- ε-InSe, ultrathin sheet, 2-layer: r²SCAN+D3(BJ) cleavage energy 0.25 J/m2